* AlGeTe3 (space group R-3, no. 148): HSE06 calculated minimum direct band gap 1.85 eV, crystal density 5.02 g cm⁻³, formation energy with respect to competing phases 0 meV/atom
* AsO2Tl (space group Cc, no. 9): HSE06 calculated minimum direct band gap 3.51 eV